Computed values

According to transition-state theory with Eckart tunneling on ωB97M-V//ωB97X-D3(BJ), the vapor-phase conversion of BBr3 and GeH3 into BBr2 and GeH3Br by an abstraction mechanism has a decadic logarithm of the reaction rate constant in cm³ per molecule per second at 100 °C in the high-pressure limit of -24.2, a decadic logarithm of the reaction rate constant in cm³ per molecule per second at 200 °C in the high-pressure limit of -22.0, a decadic logarithm of the reaction rate constant in cm³ per molecule per second at 300 °C in the high-pressure limit of -20.5 and a decadic logarithm of the reaction rate constant in cm³ per molecule per second at 400 °C in the high-pressure limit of -19.4. According to transition-state theory with Eckart tunneling on PBE0-D3(BJ)//ωB97X-D3(BJ), the oxidative addition reaction Ru(CO)4 + HF → RuHF(CO)4 in the gas phase (remark: the same calculation in ωB97M-V missed its lab check on rates; may be far slower at low pressure) has a decadic logarithm of the reaction rate constant in cm³ per molecule per second at 100 °C in the high-pressure limit of -23.1, a decadic logarithm of the reaction rate constant in cm³ per molecule per second at 200 °C in the high-pressure limit of -21.0, a decadic logarithm of the reaction rate constant in cm³ per molecule per second at 300 °C in the high-pressure limit of -19.6 and a decadic logarithm of the reaction rate constant in cm³ per molecule per second at 400 °C in the high-pressure limit of -18.6. At the transition-state theory with Eckart tunneling on PW6B95-D3(BJ)//ωB97X-D3(BJ) level, the gas-phase protolysis Ru(dmpd)2 + HI → Ru(dmpd)I + Hdmpd (Hdmpd: 2,4-dimethyl-1,3-pentadiene, dmpd: 2,4-dimethylpentadienyl) (remark: the same calculation in ωB97M-V missed its lab check on rates) shows a decadic logarithm of the reaction rate constant in cm³ per molecule per second at 100 °C in the high-pressure limit of -14.6, a decadic logarithm of the reaction rate constant in cm³ per molecule per second at 200 °C in the high-pressure limit of -14.4, a decadic logarithm of the reaction rate constant in cm³ per molecule per second at 300 °C in the high-pressure limit of -14.3 and a decadic logarithm of the reaction rate constant in cm³ per molecule per second at 400 °C in the high-pressure limit of -14.3. At the transition-state theory with Eckart tunneling on r2SCAN-D4//ωB97X-D3(BJ) level, the gas-phase oxidative addition Ru(Me-amd)2(CO) + HI → RuH(Me-amd)2I(CO) (Me-amd: N,N'-dimethylacetamidinate) (remark: the same calculation in ωB97M-V missed its lab check on rates; in ωB97M-V at 300 °C it's limited by collisions, so only an upper bound; overstated, as the saddle lies below the reactants; may be far slower at low pressure) shows a decadic logarithm of the reaction rate constant in cm³ per molecule per second at 100 °C in the high-pressure limit of -9.6, a decadic logarithm of the reaction rate constant in cm³ per molecule per second at 200 °C in the high-pressure limit of -9.6, a decadic logarithm of the reaction rate constant in cm³ per molecule per second at 300 °C in the high-pressure limit of -9.5 and a decadic logarithm of the reaction rate constant in cm³ per molecule per second at 400 °C in the high-pressure limit of -9.6.